BaCu$_4$SnP$_2$ (P4/mmm, no. 123) / DFT (r2SCAN) / Cu–P nearest-neighbor distance 2.27 Å / Cu–Sn nearest-neighbor distance 2.67 Å / Ba–P nearest-neighbor distance 3.41 Å